Calculated properties

We ran rev-vdW-DF2 on a two-dimensional crystal of niobium dioxide (NbO2) (uniaxial strain of +1.6% parallel to the shortest primitive vector, no Poisson relaxation) (remark: doubtful: the cells may differ in a second way, such as a distortion that only some of them made, so their differences needn't come from the stated change) and found that its density of states N(E) averaged over approximately E_F ± 0.2 eV is 0.664 states/eV per atom, its total energy per atom referenced to zero strain is 2.698 meV per atom and its uniaxial stress (tension positive) is 2.795 N/m.
When GaAlAs2 (space group C2) is calculated with HSE06@PBE, the theoretical E_g is 1.6 eV.
We ran DFT-PBEsol on cubic thorium monophosphide (ThP) (space group Pm-3m) and found that its density of states N(E) averaged over approximately E_F ± 0.2 eV is 0.726 states/eV per atom and its average electron speed at the Fermi level is 5.195 10⁵ m/s.
When orthorhombic GaAl4P5 (space group Imm2) is calculated with MACE-MPA-0 (machine-learned potential), the volume per atom is 21 Å^3/atom.